Simulation summary

We ran r²SCAN with HSE06 band edges on the point defect V_Se in monoclinic CuOSbSe₂Sr (P2₁/m, No. 11) (site 2e at 0.12 0.25 0.86) (remark: further charges may be stable) and found that its transition level above valence band (+2/0) is 0.92 eV and its transition level below conduction band (+2/0) is 0.94 eV.